First-principles data

At the PBE+U level, defect chalcopyrite zinc gallium selenide shows a direction-averaged hole mass m<sub>h</sub> (harmonic mean) of 0.322 m0.

According to r2SCAN, AlAsO4 (P3121) (on the lattice of AlPO4) (remark: doubtful) has a direction-averaged hole mass m<sub>h</sub> (harmonic mean) of 4.181 m0.

At the optB88-vdW level, W<sub>2</sub>Se<sub>3</sub>Te (Pmc2<sub>1</sub>, no. 26) shows a direction-averaged hole mass m<sub>h</sub> (harmonic mean) of 0.902 m0.

At the PBE level, VGaRb<sub>4</sub>F<sub>12</sub> (P-3m1, no. 164) (-3% uniaxial strain along [0001]) (remark: doubtful) shows a direction-averaged hole mass m<sub>h</sub> (harmonic mean) of 6.604 m0.

According to GLLB-SC, SnHfO2S (P4/mmm) (at 6 GPa) has a direction-averaged hole mass m<sub>h</sub> (harmonic mean) of 0.141 m0.

According to PBE, Co<sub>4</sub>CdCaO<sub>8</sub> (F-43m, no. 216) (at 10 GPa) (remark: doubtful) has a direction-averaged hole mass m<sub>h</sub> (harmonic mean) of 5.451 m0.

At the PBEsol level, GaAl7P8 (Pm) (+1% uniaxial strain along [010]) shows a direction-averaged hole mass m<sub>h</sub> (harmonic mean) of 0.424 m0, an energy relative to the unstrained structure of 0.782 meV per atom and a uniaxial tensile stress (negative in compression) of 1.222 GPa.

According to r2SCAN, Zr<sub>2</sub>PbBaO<sub>6</sub> (Amm2, no. 38) (at 3 GPa) (remark: doubtful) has a direction-averaged hole mass m<sub>h</sub> (harmonic mean) of 1.645 m0.

At the r2SCAN+D3(BJ) level, Ga<sub>4</sub>SeS<sub>3</sub> (P3m1, no. 156) (+1.5% biaxial strain in the (0001) plane, other dimensions held) shows a direction-averaged hole mass m<sub>h</sub> (harmonic mean) of 0.433 m0, an energy relative to the unstrained structure of 4.024 meV per atom and an average of the two in-plane principal stresses (tension taken as positive) of 2.099 GPa.

According to r2SCAN, SnZrBa<sub>2</sub>O<sub>6</sub> (Fm-3m, no. 225) (+2.4% shear strain between [001] and [110]) (remark: doubtful) has a direction-averaged hole mass m<sub>h</sub> (harmonic mean) of 1.230 m0.

At the PBE level, CuBiSrSe<sub>3</sub> (Cmcm, no. 63) shows a direction-averaged hole mass m<sub>h</sub> (harmonic mean) of 1.343 m0.

At the LDA level, HgCd<sub>2</sub>F<sub>6</sub> (P-3m1, no. 164) (+3% biaxial strain in the (0001) plane, other dimensions held) shows a direction-averaged hole mass m<sub>h</sub> (harmonic mean) of 7.672 m0.

At the mBJ level, SnHfSi<sub>2</sub>O<sub>8</sub> (P2, no. 3) (remark: doubtful) shows a direction-averaged hole mass m<sub>h</sub> (harmonic mean) of 2.563 m0.

At the PBE level, InPNi2O6 (R3) shows a direction-averaged hole mass m<sub>h</sub> (harmonic mean) of 2.900 m0 and a maximum site-projected spin moment of 1.441 Bohr magnetons.

According to r2SCAN, TaPV<sub>2</sub>O<sub>10</sub> (Pm, no. 6) has a direction-averaged hole mass m<sub>h</sub> (harmonic mean) of 4.484 m0.

At the PBE level, ZnBaOSe (Pm, no. 6) shows a direction-averaged hole mass m<sub>h</sub> (harmonic mean) of 0.633 m0.

According to PBEsol, Sc<sub>2</sub>MgO<sub>4</sub> (I4/mmm, no. 139) has a direction-averaged hole mass m<sub>h</sub> (harmonic mean) of 1.055 m0.

At the PBEsol level, CdSr<sub>3</sub>F<sub>8</sub> (Pm-3m, no. 221) shows a direction-averaged hole mass m<sub>h</sub> (harmonic mean) of 3.621 m0.

According to r2SCAN+D3(BJ), NbGa<sub>2</sub>SbO<sub>8</sub> (Cm, no. 8) (remark: doubtful) has a direction-averaged hole mass m<sub>h</sub> (harmonic mean) of 6.732 m0.

According to PBEsol, Hf3TiO8 (Amm2) (remark: doubtful) has a direction-averaged hole mass m<sub>h</sub> (harmonic mean) of 1.519 m0.

According to LDA, Cd<sub>2</sub>STe (P-4m2, no. 115) has a direction-averaged hole mass m<sub>h</sub> (harmonic mean) of 0.126 m0.

At the r2SCAN level, matlockite-type BaFCl (at 0.5 GPa) shows a direction-averaged hole mass m<sub>h</sub> (harmonic mean) of 1.572 m0 and a temperature of fusion (T<sub>fus</sub>) of 1268 K. Experimentally, BaFCl (PbFCl type, P4/nmm) at ambient pressure has a melting point of 1281 K.

According to PBEsol, zinc-blende cadmium sulphide has a direction-averaged hole mass m<sub>h</sub> (harmonic mean) of 0.266 m0. As measured, CdS (P63mc) has a hole mass of 0.8 m_e (density-of-states).

At the PBEsol level, orthorhombic calcium bromide (remark: doubtful) shows a direction-averaged hole mass m<sub>h</sub> (harmonic mean) of 0.884 m0.